When hexagonal Ta2Fe3Co [No. 194] is calculated with DFT-PBEsol, the elastic modulus C13 is 151.4 GPa, the elastic modulus C33 is 410.4 GPa, the elastic modulus C44 is 94.06 GPa, the maximum spin magnetic moment on a single atom is 1.003 μB, the Poisson's ratio (Hill) is 0.300 and the isotropic aggregate VP is 5.561 km/s.

We ran optPBE-vdW on P substituting for O (next to 1 Cd and 3 Zn) in CdZn4O5 [I-4] (1 in 15) and found that its total spin moment per cell is 1 μB and its maximum spin magnetic moment on a single atom is 0.252 μB.

When Va_Mo^0 (site 1 of 4) in trigonal Mo4SSe2Te5 [No. 156] (36-atom host supercell, chemical potentials taken from the elemental phases) is calculated with r2SCAN+rVV10, the E_f is 3.8 eV.

We ran r2SCAN+SOC on a tetragonal ScNbGe(001) slab [No. 139] (14.8 Å thin film) and found that its workfunction is 2.9 eV.

We ran DFT-r2SCAN on a neutral Al vacancy (next to 8 Ru) in Ru7CoAl8 [Cmmm] (32-atom cell) and found that its average nearest-neighbor outward relaxation at the defect site is -0.073 Å and its largest displacement magnitude among host-lattice atoms is 0.096 Å.

When Hf_Ca (8-fold site) in tetragonal Ca4MgAg5 [No. 123] (1/16 substitution) is calculated with DFT-r2SCAN, the length of lattice vector a is 3.584 Å, the unit-cell edge length c is 18.16 Å, the average nearest-neighbor distance at the 8-coordinate dopant site is 2.902 Å and the ΔV/V (per-atom volumes) is -1.334 %.

When the (010) surface of Pd2NiTe2 [Ibam] (22.5 Å film) is calculated with DFT-HSE06, the density of states N(E) averaged over approximately EF ± 0.2 eV is 0.426 states/eV per atom.

We ran DFT-r2SCAN on a two-dimensional crystal of Sn4TeS7 (remark: doubtful) and found that its electron affinity χ is 5.4 eV.

When Mo_Ni in D019 Ni3In (1/18 substitution) is calculated with DFT-HSE06 (remark: doubtful), the energy of substitution is 0.6 eV.

We ran r2SCAN+D3(BJ) on triclinic Hf3Sn2Se5Te5 [No. 1] and found that its length of lattice vector a is 3.874 Å, its lattice parameter b is 6.630 Å and its unit-cell edge length c is 17.10 Å.

When Lu4B3C4 [P2/m] is calculated with DFT-HSE06, the density of states N(E) averaged over approximately EF ± 0.4 eV is 0.153 states/eV per atom.

When a neutral Mg-on-Sb antisite in Mg2Pd3Sb [P-3m1] (36-atom cell) is calculated with LAK, the density of states N(E) averaged over approximately EF ± 0.4 eV is 0.330 states/eV per atom.

We ran DFT (LDA) on Va_Mg^0 in hexagonal Mg2RhAl3 [No. 194] (periodic cell with 36 atoms) and found that its density of states N(E) averaged over approximately EF ± 0.4 eV is 0.418 states/eV per atom.

When Hf_In in CuAl2-type AgIn2 (1/16 substitution) is calculated with DFT-r2SCAN, the length of lattice vector a is 6.857 Å, the unit-cell edge length c is 5.646 Å, the average nearest-neighbor distance at the 15-coordinate dopant site is 3.311 Å and the ΔV/V (per-atom volumes) is -1.677 %.

We ran DFT-HSE06 on Na substituting for Li (site 2 of 3) in Li7TaO6 [R3] (1 in 14) and found that its unit-cell edge length c is 14.54 Å, its average nearest-neighbor distance at the 4-coordinate dopant site is 2.189 Å and its ΔV/V (per-atom volumes) is 3.626 %.

When Au3SnSb2 [I4/mmm] is calculated with DFT-PBEsol, the calculated E_gap is 0.0 eV.